P incorporated on the C sublattice neighboring a native C interstitial in 4H-SiC in P63mc, no. 186 (h configuration on the C sublattice, M(q = 0) = 1 μ_B, M(q = -1) = 0 μ_B) was studied in HISS + one-dimensional multiphonon theory with HSE06 coupling (remark: such values missed their lab check badly, and real capture can be far faster), where its σn(T = 300 K) for direct multiphonon capture of an electron at a defect of charge 0 equals 2.4e-16 cm².

Hg incorporated on the Sn sublattice in rutile SnO2 (total magnetic moment 2 μB for q = 0 and 1 μB for q = -1) was studied in r²SCAN + one-dimensional multiphonon theory with HSE06 coupling (remark: other routes probably dominate; such values missed their lab check badly, and real capture can be far faster), where its direct multiphonon hole capture cross-section at 300 K, charge state -1 equals 1.2e-17 cm².

S on As's site next to interstitial H in zinc-blende GaAs in F-43m (net spin 0 μB at charge +2 and 1 μB at charge +1, in a metastable form at charge +1) was studied in r²SCAN + one-dimensional multiphonon theory with HSE06 coupling (remark: one charge is never the lowest (negative U); the pair isn't bound at some charges; such values missed their lab check badly, and real capture can be far faster), where its direct multiphonon hole capture cross-section at 300 K, charge state +1 equals 2.1e-17 cm².

As incorporated on the Al sublattice in alpha-Al2O3 (total magnetic moment 1 μB for q = -3 and 0 μB for q = -4, metastable configuration at q = -4) was studied in HSE06 + one-dimensional multiphonon theory (remark: one charge is never the lowest (negative U); an unsure charge correction; the repulsion is overstated; depends on where the coupling is taken; such values missed their lab check badly, and real capture can be far faster), where its σn(T = 300 K) for direct multiphonon capture of an electron at a defect of charge -3 equals 2.5e-24 cm², its σn(T = 450 K) for direct multiphonon capture of an electron at a defect of charge -3 equals 4.9e-23 cm², its nonradiative electron capture coefficient at 300 K, direct multiphonon emission, for a center initially in charge state -3 equals 4.7e-17 cm³/s and its Ea of the electron capture cross section around 300 K, defect initially in charge state -3 equals 0.21 eV.

Sc incorporated on the Al sublattice neighboring an interstitial H atom in wurtzite AlN in P63mc, no. 186 (total magnetic moment 0 μB for q = +1 and 1 μB for q = 0, metastable configuration at q = 0) was studied in HSE06 + one-dimensional multiphonon theory (remark: one charge is never the lowest (negative U); the carrier changes its orbital on the way; from an extrapolated curve; such values missed their lab check badly, and real capture can be far faster), where its σn(T = 300 K) for direct multiphonon capture of an electron at a defect of charge +1 equals 9e-14 cm², its σn(T = 150 K) for direct multiphonon capture of an electron at a defect of charge +1 equals 2e-13 cm², its σn(T = 450 K) for direct multiphonon capture of an electron at a defect of charge +1 equals 5.5e-14 cm², its nonradiative electron capture coefficient at 300 K, direct multiphonon emission, for a center initially in charge state +1 equals 1.9e-06 cm³/s and its Ea of the electron capture cross section around 300 K, defect initially in charge state +1 equals -0.03 eV.

Within DD-r²SCAN + one-dimensional multiphonon theory with HSE06 coupling, Au incorporated on the Zn sublattice in wurtzite ZnO in P63mc, no. 186 (total magnetic moment 1 μB for q = 0 and 0 μB for q = -1) (remark: from an extrapolated curve; other routes probably dominate; depends on where the coupling is taken; such values missed their lab check badly, and real capture can be far faster) is found to have a direct multiphonon hole capture cross-section at 300 K, charge state -1 of 1.2e-18 cm².

Within r²SCAN + one-dimensional multiphonon theory with HSE06 coupling, C incorporated on the O sublattice in hexagonal La2O3 (total magnetic moment 2 μB for q = +2 and 1 μB for q = +1) (remark: one charge is never the lowest (negative U); from an extrapolated curve; other routes probably dominate; such values missed their lab check badly, and real capture can be far faster) is found to have a σn(T = 300 K) for direct multiphonon capture of an electron at a defect of charge +2 of 9.2e-17 cm².

Within HISS + one-dimensional multiphonon theory with HSE06 coupling, a substitutional Bi impurity neighboring a substitutional Te impurity in diamond cubic Si (total magnetic moment 1 μB for q = +2 and 0 μB for q = +1) (remark: one charge is never the lowest (negative U); it has rearranged away from the named sites; the pair isn't bound at some charges; one vibration describes it poorly; such values missed their lab check badly, and real capture can be far faster) is found to have a direct multiphonon hole capture cross-section at 300 K, charge state +1 of 2.3e-16 cm².